Computed values

1. oxidation of the Si-Si linkage in SiF₃-SiH₂F (a molecular model of silicon) in aqueous media with H₂O₂ as the oxidant, +3 explicit H₂O, c(etchant) = 1 mol/L, stepwise oxidation, alternative to the most favorable path found: ωB97M-V/SMD//B3LYP-D4 (remark: this method missed its lab check) overall free-energy barrier ΔG‡ (25 °C, largest climb from the reactants or any earlier minimum) 43.4 kJ mol⁻¹
2. aqueous reaction of HF₂⁻ and NH₄⁺ with Si(OH)₂F-NHSiH₃ (a model cluster for Si3N4) that breaks the Si–N bond, 3 extra explicit H2O, [preassociated etchant] = 1 M, associative mechanism: PBE0-D3(BJ)/SMD//B3LYP-D4 (remark: this method missed its lab check; ωB97M-V's Si-N barriers are far below those from measured etch rates) overall free-energy barrier ΔG‡ (25 °C, largest climb from the reactants or any earlier minimum) 44.0 kJ mol⁻¹, log10 k (Eyring, per bond, k in s⁻¹, 25 °C, 1 M preassociated etchant) 5.1